DFT results

When the germanium–rubidium neutral-atom pair in isolation (lowest state found, E(AB) − E(A) − E(B)) is calculated with scalar-relativistic PBE0 (remark: not checked against measurements), the interaction energy (1.3 Å apart) is 45.13 eV, the interaction energy (1.4 Å apart) is 30.90 eV, the interaction energy (1.5 Å apart) is 21.26 eV, the interaction energy (1.6 Å apart) is 14.71 eV, the interaction energy (1.8 Å apart) is 7.110 eV and the interaction energy (2 Å apart) is 3.387 eV.
When a Si(i) center in 4H-silicon carbide (total magnetic moment 1 μB for q = +1 and 0 μB for q = 0) is calculated with DFT (r2SCAN) (remark: a lower state was found; one charge is never the lowest (negative U); such barriers missed their lab check, and real ones can be far lower), the classical capture barrier from the configuration-coordinate curves (electron capture at charge +1) is 0.48 eV, the Marcus capture barrier (electron capture at charge +1) is 0.37 eV and the Marcus capture barrier (hole capture at charge 0) is 0.72 eV.
When slip by 1/2[1-10] on (110) in ZrC (space group Fm-3m) is calculated with DFT (r2SCAN), the slip vector length is 3.332 Å.
We ran hybrid DFT (HSE06) on oxygen vacancy near the interface of silicon (001) with SiO2 (within a-SiO2, 3.1 Å beyond interface 2, first shell of 2 Si) (remark: one site in one model; the defect moves or rebonds away from this site) and found that its net spin moment (charge state +2) is 0.00 μB and its shortest distance across the vacancy, Si-Si (charge state +2) is 4.67 Å.
When one He atom in SiO2 glass (saddle-point configuration at one amorphous cell's Si6O6 ring bottleneck, nearest atom 2.31 Å from the center in the gas-free matrix, minimum penetrant–matrix distance He–O 2.47 Å) is calculated with r2SCAN+rVV10 (remark: a learned potential made the glass), the harmonic wavenumber of the guest with the glass held still (highest mode) is 370 cm-1 and the harmonic wavenumber of the guest with the glass held still (2nd highest mode) is 330 cm-1.
When ScAu (space group Pm-3m) (r2SCAN structure) is calculated with r2SCAN + spin-orbit coupling + Boltzmann transport with a constant mean free path (remark: not checked against measurements; the lattice has imaginary phonons at 295 K in one or more functionals), the transverse orbital magnetoresistance Δρ/ρ (averaged over three axes, with field times mean free path at 100 T nm) is 0.52 %, the transverse orbital magnetoresistance Δρ/ρ (averaged over three axes, with field times mean free path at 1000 T nm) is 16 %, the longitudinal orbital magnetoresistance Δρ/ρ (averaged over three axes, with field times mean free path at 100 T nm) is 0.087 % and the longitudinal orbital magnetoresistance Δρ/ρ (averaged over three axes, with field times mean free path at 1000 T nm) is 2.7 %.
We ran rev-vdW-DF2 on r2SCAN+rVV10 geometries on the reaction Ti-O + H2O → Ti-OH + H-O of one molecule with one Ti-O bond in amorphous SrTiO3 (mean over 3 typical bonds) (remark: barely checked against measurements; a learned potential made the glass; probably about 0.2 eV too low, to judge by coupled cluster on molecules; the search is unsure in glasses with a metal; at some sites the attacked bond doesn't fully break; at some sites a higher saddle may lie on the way) and found that its transition-state energy (relative to the free gas and the empty glass) is 0.74 eV.
When the ionizing electron–Co(SiH3)(CO)3 collision yielding a rearranged Co(SiH3)(CO)2 cation, neutral CO and 2 free electrons in the gas phase is calculated with B2GP-PLYP-D3(BJ)//ωB97X-D3(BJ) (remark: not checked against measurements; the double hybrid and the other functionals disagree; spin-contaminated), the thermochemical threshold energy at 0 K is 10.55 eV.
When a Zr atom (bonded to 7 O at 2.06 to 2.43 Å and 1 N at 2.82 Å; 2.9 Å into the amorphous ZrO2 from the electrode's outer plane) in a stack of non-crystalline ZrO2 confined between the (001) faces of two TiN electrodes is calculated with DFT (r2SCAN) (remark: one small model of the interface; the stack has a lower, rebuilt form), the Bader charge of Zr (ground state) is 2.70 e and the gain of electrons on the atom with a core hole (in the bands within about 1 eV of the Fermi level) is 0.69.
We ran LAK on r2SCAN geometries on an In atom (bonded to 5 O; 3.64 Å from the defect) at an O vacancy (charge +2; the missing O was bonded to 3 In; nearest metals In at 2.5 Å, In at 2.7 Å, In at 2.8 Å, In at 2.9 Å and In at 3.6 Å) in In2O3 in the amorphous phase (remark: such values missed their lab check, which had only other elements; a learned potential made the glass) and found that its quadrupole coupling C_Q of ¹¹⁵In is 182 MHz.
When splitting of SiCl2N(CH3)2* into N(CH3)2* + SiCl2* on the mixed cobalt/silicon-terminated CoSi(100) surface is calculated with optB88-vdW//rev-vdW-DF2 (remark: not checked against measurements), the reaction energy (each species adsorbed separately) is 0.57 eV.
When an H atom (of a hydroxyl; nearest O at 1.002 and 1.59 Å; its O has Zn at 1.91 Å (which has 4 O), Zn at 1.97 Å (3 O)) at interstitial H (charge -1; as a hydroxyl; nearest metals Zn at 2.4 Å, Zn at 2.5 Å, Zn at 2.7 Å, In at 3.2 Å and Ga at 3.3 Å) in InGaZnO4 in a low-density amorphous state at 5.53 g/cm³ is calculated with LAK on r2SCAN geometries (remark: such values missed their lab check, which had only other elements; a learned potential made the glass; it may ionize in a larger cell; metals trap two of the electrons, and in HSE06 such forms are almost never as stable as charge +1; includes a lasting rearrangement of the glass), the quadrupole coupling C_Q of ²H is 0.186 MHz and the field-gradient asymmetry η is 0.07.
When a supported Mo_2 cluster on the θ-TaN(0001) surface with a complete NH layer in the next N positions (best structure from the search, no reaction with the substrate) is calculated with DFT-PBEsol (remark: the same calculation in r2SCAN+rVV10 missed its lab check; rests on an intact structure that is metastable against reacting with the surface; an idealized termination), the binding energy per atom against isolated adatoms (positive if bound) is 0.23 eV, the energy to detach one atom as an isolated adatom is 0.47 eV, the energy per atom relative to the bulk metal is 3.19 eV and the binding energy per atom against free atoms (positive if bound) is 3.93 eV.
We ran PBE0-D3(BJ) on the gas-phase reaction B(NMe2) → B + NMe2 (remark: not checked against measurements) and found that its bond dissociation enthalpy at 298 K is 498.8 kJ/mol and its reaction entropy at 298 K and 1 bar is 144 J/(mol K).
We ran DFT-PBEsol on intergranular diffusion of Pt along the Σ5 (210)[001] symmetrical tilt boundary in fcc Cu (remark: the same calculation in r2SCAN missed its lab check) and found that its segregation energy from its most stable site in bulk Cu (negative if bound) is -0.33 eV.
When the gas-phase dissociative ionization e⁻ + SnH3(NHMe) → SnH2(NHMe) + H⁺ + 2 e⁻ is calculated with B2GP-PLYP-D3(BJ)//ωB97X-D3(BJ) (remark: not checked against measurements), the thermochemical threshold energy at 0 K is 16.53 eV.
When a Mg(Hf) center in hafnium dioxide (space group P42/nmc) (Δμ_i = 0 for all elements, relative to the elemental phases) is calculated with hybrid DFT (HSE06) (remark: a hybrid suits this metal reservoir poorly; not checked against measurements), the formation energy with Fermi level in mid gap is 3.63 eV, the most stable charge with Fermi level in mid gap is -2 e, the formation energy with Fermi level at valence band top (charge +2) is 4.79 eV, the formation energy with Fermi level at valence band top (charge 0) is 6.77 eV and the formation energy with Fermi level at valence band top (charge -2) is 9.94 eV.
When a C atom (in C3H7ClSi; bonded to 2 H, C and Si) of reacted Si(nPr)Cl3 (split into C3H7ClSi (on O and Ru) and 2 × Cl (on Ru)) on Ru(0001), with a quarter layer of O in hcp hollows (2×2) (coverage 0.99 per nm²) is calculated with r2SCAN ΔSCF on r2SCAN+rVV10 geometries (remark: its lab check passed, but had no case like this; other products may be lower), the core-level C 1s binding energy (from the Fermi level, calibrated to one measured line) is 283.63 eV.
When a surface Al atom (bonded to 6 Ni and 2 Al, and to N of the adsorbate; 0.3 Å above the adsorbate-free surface's top heavy atom; one of 2 alike) beside intact adsorbed Al(NMe2)3 on NiAl(110) (clean surface) (surface coverage 1.08 nm⁻²) is calculated with r2SCAN ΔSCF on r2SCAN+rVV10 geometries (remark: its lab check passed, but had no case like this), the core-level Al 2p3/2 binding-energy shift (relative to the substrate's own line) is 0.28 eV, the initial-state part of the Al 2p3/2 shift (relative to the substrate's own line) is 0.34 eV and the final-state (screening) part of the Al 2p3/2 shift (relative to the substrate's own line) is -0.06 eV.
When the gas-phase reaction PH2Ph → PH + C6H6 is calculated with transition-state theory on ωB97M(2)//PBE0-D3(BJ) (remark: not checked against measurements; a structure keeps a stray imaginary mode; the products need a change of spin), the log10 of the high-pressure rate constant in s⁻¹ (200 °C) is -16.0, the log10 of the high-pressure rate constant in s⁻¹ (300 °C) is -10.8 and the log10 of the high-pressure rate constant in s⁻¹ (400 °C) is -7.2.
When clean GaP(110) with adsorbed NH3 (non-dissociative adsorption, θ = 0.80 nm⁻²) is calculated with r2SCAN+rVV10, the shortest bond from adsorbate N to surface Ga is 2.08 Å and the largest change in N-H bond length on adsorption is 0.011 Å.
We ran r2SCAN+rVV10 on a missing oxygen atom near the interface of o-Hf0.5Zr0.5O2(100) on a-SiO2 (1.8 Å into the amorphous SiO2 from interface 1, total charge 0, reaction: Si-Si + a free H atom → Si• + H-Si, or a bridge of H) (remark: one path at one site in one model; an end point may not be fully relaxed; may include a change elsewhere in the stack; not checked against measurements) and found that its energy of the initial state relative to the neutral site alone and a free H atom is -0.13 eV.
We ran r2SCAN with semicore states on an In atom (bonded to 7 O at 2.20 to 2.55 Å) in amorphous 3:1:1 indium-gallium-zinc oxide (defect-free, melt-quenched sample 2) (remark: such values missed their lab check, which had only other elements; a learned potential made the glass) and found that its quadrupole coupling C_Q of ¹¹⁵In is 175 MHz.
When Ni/Si-terminated NiSi(111) with adsorbed SiCl3CH2CHCH2 is calculated with RPBE//rev-vdW-DF2 (remark: the same calculation in rev-vdW-DF2 missed its lab check), the adsorption energy (negative if bound) is -0.57 eV and the formation energy (against CH4(g), SiH4(g), HCl(g) and H2(g)) is 0.56 eV.